Ta3NbAs3P (space group C2) was studied in HSE06 (remark: doubtful: the step to a band edge, which was taken from another method's bands, may not hold here), where its theoretical electronic band gap equals 0.25 eV.